RuTiLaO6 [P312, #149]
functional: r²SCAN+U
bulk modulus B_0: 149 GPa

NiCuO3(241) [Cmmm, #65]
functional: r²SCAN
surface energy γ: 1.6 J m⁻²

MnCrAsF [P2/m, #10]
functional: r²SCAN+rVV10
V/N: 15 Å³/atom

Be4Si2BPN8 [P1, #1]
functional: r²SCAN
elastic shear modulus: 205 GPa
modulus of elasticity: 482 GPa

Sn2TiO4 [C2/m, #12]
functional: r²SCAN
bulk modulus B_0: 31 GPa

aluminum nitride (AlN) [Fm-3m, #225]
functional: r²SCAN
clamped-ion permittivity ε_∞ computed with the r2SCAN functional: 4.75
experiment: AlN (P63mc): electronic permittivity 4.6

TiNi5Ge [Amm2]
functional: r²SCAN
net magnetization: 0.0 μB/atom

MoNb5Sb2 [P-4m2, #115]
functional: r²SCAN
elastic shear modulus: 98 GPa
modulus of elasticity: 251 GPa

Bi2PoTe2 [P2_1/m, #11]
functional: r²SCAN+rVV10
formation energy per atom: -0.2 eV per atom

SnIn2O5 [P-1, #2]
functional: r²SCAN+rVV10
calculated direct gap E_g^dir: 1.53 eV

PbAuInO5 [P-1]
functional: r²SCAN+rVV10
calculated band gap E_g: 0.3 eV

ZrZnN2 [P6_3mc, #186]
functional: r²SCAN
elastic shear modulus: 88 GPa
modulus of elasticity: 229 GPa

Mn2Al13 [P-1]
functional: r²SCAN+DMFT at 600 K with a fixed double counting
magnetic-ion contribution to the states at the poorer edge of the DMFT gap (0 if there is no gap or a wide band sets it): 0.00 %
mean long-time local moment on manganese in dynamical mean-field theory: 0.36 μ_B

Hf2NiSrO6 [Pmn2_1, #31]
functional: r²SCAN+U
remark: the magnetic order is undecided
maximum local magnetic moment: 1.71 μ_B
μ_0M_s: 0.00 T
energy advantage of parallel spin alignment over the best alternative arrangement: -1 meV per magnetic atom

TaSr4P [P4/nmm, #129]
functional: r²SCAN
maximum local magnetic moment: 0.08 μ_B
μ_0M_s: 0.00 T
magnitude of the spin polarization at the Fermi level: 0.00 %
energy advantage of parallel spin alignment over the best alternative arrangement: -125 meV per magnetic atom

GaCo4Fe [C2/m, #12]
functional: r²SCAN
bulk modulus B_0: 181 GPa